r2SCAN meta-GGA gives AlZn10La(111) (space group I41/amd) a specific surface energy of 1.2 J/m^2.
r2SCAN meta-GGA gives CuBiTe2(01-13) (space group P3m1) a specific surface energy of 0.2 J/m^2.
r2SCAN meta-GGA gives UBiBaKO7(110) (space group Ama2) (remark: perhaps lowered by a distortion) a specific surface energy of 0.7 J/m^2.
r2SCAN+D4 gives GaGeSe(10-15) (space group P3m1) (remark: perhaps lowered by a distortion) a specific surface energy of 0.6 J/m^2.